cubic Rh2TiAl (space group No. 225) by PBEsol => calculated band gap 0.00 eV